Simulation summary

r²SCAN-D4/SMD//B3LYP-D4 predicts that H₂O₂-induced Si–Ge bond oxidation with F⁻ participation in aqueous medium for a cluster mimicking SiGe (Si(GeH₃)(OH)₂-GeH₃) (nonconcerted oxidation, 3 additional explicit H₂O, 1 M preformed etchant complex) (remark: this method missed its lab check) has a Gibbs free energy of the reactant complex relative to the separated reactants at 25 °C of -2.2 kJ/mol, a Gibbs free energy of the first transition state (Si-F bond formation) relative to the separated reactants at 25 °C of 30.1 kJ/mol, a G(first intermediate, adduct) − G(separated reactants) at 25 °C of 18.9 kJ/mol, a ΔG(IM2) relative to isolated reactants (bond cleaved, new group on central atom, T = 25 °C) of -5.3 kJ/mol, a Gibbs energy of the third transition state relative to the separated reactants (Ge-O forms, O-O breaks and 2 H transfers, 25 °C) of 14.0 kJ/mol and a Gibbs free energy change from the separated reactants to the product complex at 25 °C of -452.2 kJ/mol.
ωB97M-V/SMD//B3LYP-D4 gives Ge-Ge oxidation in Ge(SiH₃)₂(OH)-GeH₃ (SiGe model cluster) by H₂O₂(aq) (3 additional explicit water molecules, 1 M etchant, single-step oxidation) (remark: this method missed its lab check) a Gibbs free energy of the reactant complex relative to the separated reactants at 25 °C of 20.8 kJ/mol and a Gibbs free energy change from the separated reactants to the product complex at 25 °C of -346.9 kJ/mol.
LC-ωPBE-D3(BJ)/SMD//B3LYP-D4 predicts that the aqueous reaction of water with the GeO₂ model cluster Ge(OH)₃-OGe(OH)₃ that breaks the Ge–O bond (+3 explicit H2O, pure H2O, associative) (remark: this method missed its lab check) has a Gibbs free energy of the reactant complex relative to the separated reactants at 25 °C of 4.7 kJ/mol, a G(first intermediate, adduct) − G(separated reactants) at 25 °C of 35.4 kJ/mol, a Gibbs free energy change from the separated reactants to the second intermediate, an adduct, at 25 °C of 52.1 kJ/mol, a free energy of adduct intermediate IM3 with respect to the isolated reactants at 25 °C of 33.8 kJ/mol, a ΔG(TS4) vs. separated reactants (Ge–O cleavage, 25 °C) of 37.0 kJ/mol and a Gibbs free energy change from the separated reactants to the product complex at 25 °C of 12.8 kJ/mol.
r²SCAN-D4/SMD//B3LYP-D4 predicts that Ge–O bond cleavage in GeF₃-OSiH₃ (a cluster model of SiGe oxide) by HF and H₃O⁺ in aqueous solution (3 additional explicit water molecules, 1 M preassociated etchant, associative pathway) (remark: this method missed its lab check) has a Gibbs free energy of the reactant complex relative to the separated reactants at 25 °C of 40.0 kJ/mol, a G(first intermediate, adduct) − G(separated reactants) at 25 °C of -6.8 kJ/mol, a Gibbs energy change from the separated reactants to transition state 2 (formation of the Ge–O bond accompanied by hydrogen transfer) at 25 °C of 1.8 kJ/mol, a Gibbs free energy change from the separated reactants to the second intermediate, an adduct, at 25 °C of -23.7 kJ/mol, a free energy of adduct intermediate IM3 with respect to the isolated reactants at 25 °C of -25.1 kJ/mol and a Gibbs free energy change from the separated reactants to the product complex at 25 °C of -19.1 kJ/mol.
ωB97M-V/C-PCM//B3LYP-D4 predicts that HF-induced Si–H bond breaking in the silicon model cluster SiH(SiH₃)₂–H in water (3 additional explicit water molecules, 1 M etchant, associative mechanism) (remark: this method missed its lab check) has a Gibbs free energy of the reactant complex relative to the separated reactants at 25 °C of 36.0 kJ/mol, a free energy of TS1 with respect to the isolated reactants at 25 °C (Si–F formation with 2 H transfers) of 98.0 kJ/mol, a ΔG of the adduct intermediate with respect to the separate reactants at 25 °C of 99.0 kJ/mol and a Gibbs free energy change from the separated reactants to the product complex at 25 °C of -32.4 kJ/mol.
ωB97M-V/C-PCM//B3LYP-D4 predicts that aqueous acid attack by H₃O⁺ on cluster-modeled SiGe (GeH₂(SiH₃)-OH) with hydrolytic Ge-O bond rupture (3 additional explicit water molecules, 1 M etchant, associative mechanism) (remark: this method missed its lab check) has a Gibbs free energy of the reactant complex relative to the separated reactants at 25 °C of 22.7 kJ/mol, a Gibbs energy of activation for TS1 measured from the separated reactants (Ge-O formation and H transfer, 25 °C) of 32.3 kJ/mol, a ΔG of the adduct intermediate with respect to the separate reactants at 25 °C of 17.1 kJ/mol and a Gibbs free energy change from the separated reactants to the product complex at 25 °C of 22.7 kJ/mol.
LC-ωPBE-D3(BJ)/SMD//B3LYP-D4 gives F⁻ attack on a Si(OH)₃-NHSi(CH₃)₃ cluster representing SiCN with Si–N bond rupture in aqueous medium (3 additional explicit water molecules, 1 M etchant, associative mechanism) (remark: this method missed its lab check) a Gibbs free energy of the reactant complex relative to the separated reactants at 25 °C of 21.3 kJ/mol, a G(first intermediate, adduct) − G(separated reactants) at 25 °C of 50.5 kJ/mol, a ΔG‡(TS2, H transfer) measured from the separated reactants at 25 °C of 73.3 kJ/mol, a Gibbs free energy change from the separated reactants to the second intermediate, an adduct, at 25 °C of 57.2 kJ/mol, a Gibbs energy ΔG of transition state 3 (hydrogen transfer step) with respect to infinitely separated reactants at 25 °C of 56.6 kJ/mol and a free energy of adduct intermediate IM3 with respect to the isolated reactants at 25 °C of 44.3 kJ/mol.
ωB97M-V/SMD//B3LYP-D4 predicts that aqueous acid attack by H₃O⁺ on cluster-modeled ZrO₂ (Zr(OH)₃-OZr(OH)₃) with hydrolytic Zr-O bond rupture (3 more waters included explicitly, 1 mol dm⁻³ etchant, proceeds by hydrolysis) (remark: this method missed its lab check; includes the metal's uptake of water; the metal may hold too few waters; forms with a further bridge, which can be much lower, were left out) has a Gibbs free energy of the reactant complex relative to the separated reactants at 25 °C of -83.7 kJ/mol, a Gibbs energy of the activated complex for zirconium–oxygen bond rupture minus that of the isolated reactants at 25 °C of -25.6 kJ/mol and a Gibbs free energy change from the separated reactants to the product complex at 25 °C of -72.0 kJ/mol.
ωB97M-V/C-PCM//B3LYP-D4 gives the aqueous cleavage of the Si-O bond of SiF2-O in the ring SiF2O(SiH2O)3 (a cluster model of SiO2) by F⁻ (3 further explicit waters, etchant at 1 mol/L, associative path) (remark: this method missed its lab check) a Gibbs free energy of the reactant complex relative to the separated reactants at 25 °C of 18.1 kJ/mol, a G(first intermediate, adduct) − G(separated reactants) at 25 °C of -17.5 kJ/mol, a relative free energy of TS2 at 25 °C (Si-O bond formation, separated reactants taken as zero) of -1.7 kJ/mol, a Gibbs free energy change from the separated reactants to the second intermediate, an adduct, at 25 °C of -8.3 kJ/mol, a free energy of the third transition state (3 hydrogen transfers) relative to the isolated reactants at 25 °C of 37.0 kJ/mol and a free energy of adduct intermediate IM3 with respect to the isolated reactants at 25 °C of 9.6 kJ/mol.
ωB97M-V/C-PCM//B3LYP-D4 gives the aqueous cleavage of the Ga-O bond of Ga(OH)2(H2O)-OSn(OH)3 (a cluster model of an oxide of In, Ga, Zn or Sn, such as IGZO or ITO) by HF with H3O⁺ (3 further explicit waters, etchant at 1 mol/L, its parts already together, a path on which the metal first binds the new group) (remark: this method missed its lab check; includes the metal's uptake of water; the metal may hold too few waters; forms with a further bridge, which can be much lower, were left out) a Gibbs free energy of the reactant complex relative to the separated reactants at 25 °C of -45.0 kJ/mol, a Gibbs energy of activation for TS1 measured from the separated reactants (Ga-F formation and H transfer, 25 °C) of -31.2 kJ/mol, a ΔG(separated reactants → intermediate) at 25 °C, with the bond still intact and a new ligand other than water on the metal of -86.1 kJ/mol, a ΔG(isolated reactants → transition state 2) for cleavage of the Ga–O bond at 25 °C of -60.1 kJ/mol and a Gibbs free energy change from the separated reactants to the product complex at 25 °C of -72.1 kJ/mol.
ωB97M-V/SMD//B3LYP-D4 predicts that Si–O bond cleavage in Si(OH)F₂-OSiH₃ (SiO₂ cluster model) by HF with acetic acid in aqueous solution (3 additional explicit water molecules, 1 M preassociated etchant, associative pathway) (remark: this method missed its lab check) has a Gibbs free energy of the reactant complex relative to the separated reactants at 25 °C of 17.0 kJ/mol, a Gibbs free energy of the first transition state (Si-F bond formation) relative to the separated reactants at 25 °C of 37.4 kJ/mol, a G(first intermediate, adduct) − G(separated reactants) at 25 °C of 3.6 kJ/mol, a ΔG‡(TS2, H transfer) measured from the separated reactants at 25 °C of 26.1 kJ/mol, a Gibbs free energy change from the separated reactants to the second intermediate, an adduct, at 25 °C of 24.1 kJ/mol and a Gibbs free energy change from the separated reactants to the product complex at 25 °C of 25.6 kJ/mol.
ωB97M-V/SMD//B3LYP-D4 gives the wet-etch step in which aqueous H₂O₂ breaks the Y-O bond of the Y₂O₃ cluster model YCl₂(H₂O)-OY(OH)₂(H₂O) while keeping its own O-O bond (plus 3 explicit H2O, etchant conc. 1 M, route beginning with attachment of the incoming group to the metal) (remark: this method missed its lab check; includes the metal's uptake of water; the metal may hold too few waters; forms with a further bridge, which can be much lower, were left out) a Gibbs free energy of the reactant complex relative to the separated reactants at 25 °C of -85.2 kJ/mol, a Gibbs free energy of the first transition state (Y-O bond formation) relative to the separated reactants at 25 °C of -51.9 kJ/mol, a free-energy difference at 25 °C (first intermediate, with the bond intact and a non-water entering group attached to the metal, minus separated reactants) of -82.4 kJ/mol, a ΔG(separated reactants → Int2) at 25 °C, with the bond still intact and a new ligand other than water on the metal of -96.8 kJ/mol, a free energy of the third transition state (2 hydrogen transfers) relative to the isolated reactants at 25 °C of -60.5 kJ/mol and a G(INT3) − G(separated reactants) at 25 °C with the bond intact and a new non-water group bound to the metal of -64.1 kJ/mol.
r²SCAN-D4/SMD//B3LYP-D4 predicts that OH⁻-induced splitting of Si(OH)₂F-OSi(OH)₃ (SiO₂ model cluster) at its Si–O bond under aqueous conditions (6 additional explicit water molecules, 1 M etchant, associative mechanism) (remark: this method missed its lab check) has a Gibbs free energy of the reactant complex relative to the separated reactants at 25 °C of -47.2 kJ/mol, a Gibbs energy of activation for TS1 measured from the separated reactants (Si-O formation and H transfer, 25 °C) of -22.5 kJ/mol, a ΔG of the adduct intermediate with respect to the separate reactants at 25 °C of -43.2 kJ/mol, a ΔG(isolated reactants → transition state 2) for cleavage of the Si–O bond at 25 °C of -2.4 kJ/mol and a Gibbs free energy change from the separated reactants to the product complex at 25 °C of -42.2 kJ/mol.
ωB97M-V/SMD//B3LYP-D4 predicts that the aqueous cleavage of the Si-H bond of SiH2(GeH3)-H (a cluster model of SiGe) by HF (3 further explicit waters, etchant at 1 mol/L, associative path) (remark: this method missed its lab check) has a Gibbs free energy of the reactant complex relative to the separated reactants at 25 °C of 27.1 kJ/mol, a ΔG of the adduct intermediate with respect to the separate reactants at 25 °C of 76.4 kJ/mol, a Gibbs free energy of TS2 (Si–H bond cleavage with H transfer) relative to the separated reactants at 25 °C of 83.3 kJ/mol and a Gibbs free energy change from the separated reactants to the product complex at 25 °C of -38.0 kJ/mol.
LC-ωPBE-D3(BJ)/SMD//B3LYP-D4 predicts that the aqueous cleavage of the Hf-O bond of Hf(OH)3-OTi(OH)3 (a cluster model of doped or mixed HfO2) by water (3 further explicit waters, in pure water, hydrolysis) (remark: this method missed its lab check; includes the metal's uptake of water; the metal may hold too few waters; forms with a further bridge, which can be much lower, were left out) has a Gibbs free energy of the reactant complex relative to the separated reactants at 25 °C of -58.1 kJ/mol, a Gibbs energy of the activated complex for hafnium–oxygen bond rupture minus that of the isolated reactants at 25 °C of 16.4 kJ/mol and a Gibbs free energy change from the separated reactants to the product complex at 25 °C of -25.6 kJ/mol.
r²SCAN-D4/SMD//B3LYP-D4 gives the aqueous cleavage of the Y-O bond of Y(OH)2(H2O)-OSi(OH)3 (a cluster model of a silicate of Y) by water (hydrolytic cleavage in neat water with 3 additional explicit waters) (remark: this method missed its lab check; includes the metal's uptake of water; the metal may hold too few waters; forms with a further bridge, which can be much lower, were left out) a Gibbs free energy of the reactant complex relative to the separated reactants at 25 °C of -47.0 kJ/mol, a Gibbs energy of the activated complex for yttrium–oxygen bond rupture minus that of the isolated reactants at 25 °C of -7.1 kJ/mol and a Gibbs free energy change from the separated reactants to the product complex at 25 °C of -32.5 kJ/mol.
ωB97M-V/SMD//B3LYP-D4 gives Si–Sn bond oxidation in SiH₂(OH)-SnH₃ (SiGeSn cluster model) by aqueous H₂O₂ (microsolvated by 3 additional H2O, c(etchant) = 1 mol/L, oxidation in multiple steps) (remark: this method missed its lab check) a Gibbs free energy of the reactant complex relative to the separated reactants at 25 °C of 24.0 kJ/mol, a Gibbs free energy ΔG of transition state 1 (where Si–O forms, Si–Sn breaks and H is transferred) relative to the reactants at infinite separation at 25 °C of 62.6 kJ/mol, a ΔG(separated reactants → intermediate) at 25 °C, with the bond cleaved and a new substituent on the central atom of 52.6 kJ/mol, a Gibbs energy of the second transition state relative to the separated reactants (Sn-O forms, O-O breaks and H transfer, 25 °C) of 82.4 kJ/mol and a Gibbs free energy change from the separated reactants to the product complex at 25 °C of -442.2 kJ/mol.
ωB97M-V/SMD//B3LYP-D4 gives the aqueous cleavage of the Si-N bond of Si(OH)3-NHSiH3 (a cluster model of silicon nitride) by HF with H3O⁺ (3 further explicit waters, etchant at 1 mol/L, its parts already together, associative path) (remark: this method missed its lab check) a Gibbs free energy of the reactant complex relative to the separated reactants at 25 °C of 14.8 kJ/mol, a Gibbs energy of activation for TS1 measured from the separated reactants (Si-F formation and H transfer, 25 °C) of 27.5 kJ/mol, a ΔG of the adduct intermediate with respect to the separate reactants at 25 °C of -19.3 kJ/mol, a ΔG(isolated reactants → transition state 2) for cleavage of the Si–N bond at 25 °C of -5.8 kJ/mol and a Gibbs free energy change from the separated reactants to the product complex at 25 °C of -63.9 kJ/mol.
ωB97M-V/C-PCM//B3LYP-D4 gives the aqueous cleavage of the Ga-As bond of Ga(OH)2(H2O)-AsH2 (a cluster model of GaAs) by acid hydrolysis with H3O⁺ (6 further explicit waters, etchant at 1 mol/L, hydrolysis) (remark: this method missed its lab check; includes the metal's uptake of water; the metal may hold too few waters) a Gibbs free energy of the reactant complex relative to the separated reactants at 25 °C of -41.3 kJ/mol, a Gibbs energy of the first transition state relative to the separated reactants (3 H transfers, 25 °C) of 58.9 kJ/mol, a ΔG(separated reactants → intermediate) at 25 °C (bond intact, no new groups on the metal other than aqua ligands) of 7.6 kJ/mol and a Gibbs free energy change from the separated reactants to the product complex at 25 °C of -12.4 kJ/mol.
ωB97M-V/SMD//B3LYP-D4 gives the aqueous cleavage of the Si-O bond of Si(CH3)-O at a corner of the cage Si4O6, whose other corners bear H (a cluster model of a low-k organosilicate) by H3PO4 (3 additional explicit water molecules, 1 M etchant, associative mechanism) (remark: this method missed its lab check) a Gibbs free energy of the reactant complex relative to the separated reactants at 25 °C of 30.9 kJ/mol, a ΔG of the adduct intermediate with respect to the separate reactants at 25 °C of 67.1 kJ/mol, a Gibbs energy change from the separated reactants to transition state 2 (Si–O bond scission accompanied by 2 hydrogen transfers) at 25 °C of 71.8 kJ/mol and a Gibbs free energy change from the separated reactants to the product complex at 25 °C of -43.7 kJ/mol.
PBE0-D3(BJ)/SMD//B3LYP-D4 predicts that the cleavage of the Ge–H bond in the SiGe cluster model GeH(SiH₃)F–H by HF in aqueous solution (3 additional explicit water molecules, 1 M etchant, associative mechanism) (remark: this method missed its lab check) has a Gibbs free energy of the reactant complex relative to the separated reactants at 25 °C of 26.5 kJ/mol, a ΔG of the adduct intermediate with respect to the separate reactants at 25 °C of 41.7 kJ/mol, a G(TS2) − G(separated reactants) for Ge–H cleavage with 2 H transfers at 25 °C of 117.1 kJ/mol and a Gibbs free energy change from the separated reactants to the product complex at 25 °C of 9.9 kJ/mol.
ωB97M-V/SMD//B3LYP-D4 gives the aqueous-phase reaction of OH⁻ and N(CH₃)₄⁺ with the silicon cluster model Si(SiH₃)F₂-SiH₃ that breaks the Si–Si bond (3 additional explicit water molecules, 1 M preassociated etchant, associative pathway) (remark: this method missed its lab check) a Gibbs free energy of the reactant complex relative to the separated reactants at 25 °C of 25.7 kJ/mol, a ΔG of the adduct intermediate with respect to the separate reactants at 25 °C of -60.9 kJ/mol, a free energy of the second transition state (Si–Si bond breaking with hydrogen transfer) with respect to the isolated reactants at 25 °C of -19.8 kJ/mol and a Gibbs free energy change from the separated reactants to the product complex at 25 °C of -176.3 kJ/mol.
r²SCAN-D4/SMD//B3LYP-D4 predicts that the aqueous cleavage of the Si-O bond of Si(OSiH3)2(CH3)-OSiH3 (a cluster model of a low-k organosilicate) by water (helped by H2PO4⁻) (3 additional explicit water molecules, 1 M etchant, associative mechanism) (remark: this method missed its lab check) has a Gibbs free energy of the reactant complex relative to the separated reactants at 25 °C of 26.9 kJ/mol, a Gibbs free energy of the first transition state (Si-O bond formation) relative to the separated reactants at 25 °C of 84.1 kJ/mol, a G(first intermediate, adduct) − G(separated reactants) at 25 °C of 73.9 kJ/mol, a Gibbs free energy change from the separated reactants to the second intermediate, an adduct, at 25 °C of 75.1 kJ/mol, a free energy of the third transition state (Si-O bond breaking with hydrogen transfer) with respect to the isolated reactants at 25 °C of 77.4 kJ/mol and a Gibbs free energy change from the separated reactants to the product complex at 25 °C of 22.0 kJ/mol.
ωB97M-V/C-PCM//B3LYP-D4 gives cleavage of the Si–C bond in Si(OSiH₃)(OH)₂-CH₃, a molecular model of low-k organosilicate glass, by aqueous HF (3 additional explicit water molecules, 1 M etchant, associative mechanism) (remark: this method missed its lab check) a Gibbs free energy of the reactant complex relative to the separated reactants at 25 °C of 21.4 kJ/mol, a free energy of TS1 with respect to the isolated reactants at 25 °C (Si–F formation with 4 H transfers) of 129.2 kJ/mol, a ΔG of the adduct intermediate with respect to the separate reactants at 25 °C of 41.8 kJ/mol, a second transition-state free energy at 25 °C for silicon–carbon bond cleavage with 3 hydrogen transfers, referenced to infinitely separated reactants of 170.2 kJ/mol and a Gibbs free energy change from the separated reactants to the product complex at 25 °C of -92.7 kJ/mol.